Formula  Case  Method  Remark  Activation barrier from the adsorbed reactant [eV]
the reaction BH2N(C(CH3)(NCH3))(CH3)* → Me-amd* + BH2* on Rh(111)  Me-amd: N,N'-dimethylacetamidinate  r2SCAN+rVV10//rev-vdW-DF2  the same calculation in rev-vdW-DF2 missed its lab check; a lower, chelated state may have been missed; the slab's lower magnetic state isn't used  0.86